Calculated properties

compound	space group	system	method	remark	result
GaCo₂YCa	Imm2	-	HSE06	-	cell volume per atom 18.3 Å^3/atom
Co₅Zr	F-43m	-	WC	doubtful: it includes the strain energy of another functional's geometry	heat of formation -0.16 eV atom⁻¹
ordered Ta₀.₅Nb₀.₅	Pmm2	-	WC	-	calculated bandgap energy 0.00 eV
RhKSe₂	R-3m	ε_[0001] = -2%, uniaxial	MVS	-	hole effective mass mh* harmonically averaged over directions 1.281 m_e
CaIr2In7	I4/mmm	-	HSE12s	-	D(E) averaged from about 0.2 eV below to about 0.2 eV above EF 0.471 states/eV per atom
ZnCdMgSe₃	P6₃mc	-	r2SCAN	-	cell volume per atom 25.9 Å^3/atom
AlAsSSe₃	P1	ε_[010] = -0.8%, uniaxial	QSGW	-	calculated bandgap energy 2.84 eV
C10H10F6IN2P	C2/m	-1.5% biaxial strain in the (100) plane	LDA	-	calculated bandgap energy 3.36 eV